We ran DFT-r2SCAN on ordered Hf0.5Ti0.5O2 (I41/a) (remark: doubtful: the cell and its end members may not have kept one structure) and found that its energy relative to the composition-weighted average of HfO2 and TiO2 in their P42/nmc forms is -60.15 meV/atom.

We ran optB88-vdW on ordered Hf0.25Ti0.75O2 (I-42m) (remark: doubtful: the cell and its end members may not have kept one structure) and found that its energy relative to the composition-weighted average of HfO2 and TiO2 in their P42/nmc forms is -9.991 meV/atom.